First-principles data

crystal & system & functional & calculated band gap [eV] \\
\hline
orthorhombic perovskite ScAlO3 & -2.4% biaxial strain in the (001) plane & SCAN & 5.1 \\